Formula	Space group	Theory	Ionization potential [eV]
VLiP2O7(100)	P2_1	r2SCAN+rVV10	5.94